| Formula | Case | Method | Shortest H-Cu distance from the solute [Å] | Bader charge of the H solute [e] | Voronoi volume of the H solute [Å³] |
|---|---|---|---|---|---|
| H impurity at the Σ9 (221)[1$\bar{1}$0] symmetric tilt grain boundary in face-centered cubic Cu | optimal segregation site, A = 0.77 nm² per solute atom | r2SCAN | 1.78 | -0.27 | 8.2 |